Computed values

r2SCAN gives MnTiVW in F-43m, no. 216 an energy of formation of 0.0 eV/atom.
r2SCAN+rVV10 shifted to the HSE06 gap gives As$_{2}$KSe$_{4}$ in P-1, no. 2 a refractive index at long wavelengths of 3.10, an electronic permittivity of 9.64, a refractive index at 589 nm of 3.91, a birefringence at long wavelengths of 0.740, a birefringence at 589 nm of 1.578 and an onset of direct absorption at 1 per μm of 2.16 eV.
r2SCAN gives GaNb$_{5}$Si$_{2}$ in I4/mcm, no. 140 an absorption of a small sphere in water (400 to 700 nm) of 12 μm²/μm³ and an absorption of a small sphere in water (700 to 1350 nm) of 4.7 μm²/μm³.
r2SCAN+rVV10 predicts that LiTl$_{2}$CmCl$_{6}$ in P-1, no. 2 has a sizes of spin moments (with spin-orbit coupling, Cm) of 6.48 μB.
r2SCAN gives Pd$_{9}$Ti$_{2}$Zn in P4/mmm, no. 123 a width of hyperbolic range of 0.00 eV and a mean interband ε2 from 800 to 2500 nm of 31.
r2SCAN predicts that CuNi$_{2}$Sc in P4/mmm, no. 123 has a permittivity at 633 nm (ε1) of -3.2 and a permittivity at 633 nm (ε2) of 34.
r2SCAN gives Fe2IrPt in I4/mmm a largest spin moment within a sphere of 3.29 μB. Experiment gives FePt0.5Ir0.5 (alloy) an ordered moment of 3 μB (powder, for Fe, neutron diffraction).
r2SCAN gives La2Ni2Ag3 in C2/m a mean Bader charge (La) of 1.34 e, a mean Bader charge (Ni) of -0.69 e and a mean Bader charge (Ag) of -0.43 e.
r2SCAN predicts that Bi$_{2}$CdGeO$_{6}$ in Pbcn, no. 60 has an energy of formation of -1.5 eV/atom.
r2SCAN gives CP$_{3}$Sc$_{8}$Se$_{4}$ in R-3m, no. 166 a resistivity times mean free path along worst axis of 28.9 ×10⁻¹⁶ Ω m².
r2SCAN+U+rVV10 predicts that Cl$_{12}$Cu$_{4}$KSr$_{3}$ in R32, no. 155 has a resistivity times mean free path along worst axis of 453 ×10⁻¹⁶ Ω m² and a spin polarisation of current of -100 %.
r2SCAN predicts that Ca$_{4}$FO$_{12}$P$_{3}$Sr in P6$_{3}$, no. 173 has a field gradient Vzz (F) of -1.94 ×10²¹ V/m² and a field gradient's asymmetry (F) of 0.00.